First-principles data

When the (11-20) face of KAuCl2 (#194) (9.9 Å thick) is calculated with r²SCAN, the conduction band minimum below the vacuum level is 2.30 eV.
We ran HISS on the (11-20) face of rubidium hexafluorobismuthate (#148) (11.7 Å thick) and found that its conduction band minimum below the vacuum level is 6.02 eV.
When a 2D slab of Mo4TeSe2S5 is calculated with GGA-PBEsol (remark: doubtful), the conduction band minimum below the vacuum level is 3.80 eV.
When the (001) surface of Ca3VN3 (Cmcm) (10.0 Å film) is calculated with r2SCAN+D3(BJ), the conduction band minimum below the vacuum level is 2.29 eV.
We ran r²SCAN on a 2D slab of ZnMoF6 and found that its conduction band minimum below the vacuum level is 6.01 eV.
When a 2D slab of bismuth selenobromide (#156) (4 ML) is calculated with r2SCAN+D3(BJ) (remark: doubtful), the conduction band minimum below the vacuum level is 4.44 eV.
When the (10-10) face of barium hafnium sulfide (#167) (6.1 Å thick) is calculated with vdW-DF-C09, the conduction band minimum below the vacuum level is 3.70 eV.
When the (010) face of Na2Li2NpO5 (#8) (9.0 Å thick) is calculated with GGA-PBEsol, the conduction band minimum below the vacuum level is 2.38 eV.
We ran PBEsol+D3(BJ) on a sheet of PbCdBr2I2 (C2/m) (3 layers) and found that its conduction band minimum below the vacuum level is 3.69 eV.
We ran HSE on the (11-20) face of InAl2P2Sb (#156) (6.1 Å thick) and found that its conduction band minimum below the vacuum level is 4.64 eV.
When the (11-20) face of CaCdPH (#186) (6.3 Å thick) is calculated with r2SCAN+D3(BJ)-ATM, the conduction band minimum below the vacuum level is 3.05 eV.
When the (10-10) surface of MgS (P63mc) (10.4 Å film) is calculated with HSE06@PBE, the conduction band minimum below the vacuum level is 3.54 eV.